BaIrIn<sub>4</sub> (001) surface [Pmma]
functional: DFT (r2SCAN)
vacuum work function: 2.73 eV

LaHg<sub>2</sub> (10-11) surface [P6/mmm]
functional: DFT (r2SCAN)
vacuum work function: 3.34 eV

HfVMo [Imma], (010) surface
functional: DFT (r2SCAN)
vacuum work function: 3.86 eV

LuMg<sub>2</sub>Ir (041) surface [Cmcm]
functional: DFT (r2SCAN)
vacuum work function: 2.99 eV

CeRhAl<sub>4</sub>Si<sub>2</sub> (001) surface [P4/mmm]
functional: DFT (r2SCAN)
vacuum work function: 3.20 eV

MnPdO<sub>4</sub> (010) surface [Cmmm]
functional: DFT (r2SCAN)
vacuum work function: 7.31 eV

Zr<sub>3</sub>Ru (010) surface [Cmcm]
functional: DFT (r2SCAN)
vacuum work function: 3.95 eV

HfRh<sub>3</sub>B (210) surface [Pm-3m]
functional: DFT (r2SCAN)
vacuum work function: 4.10 eV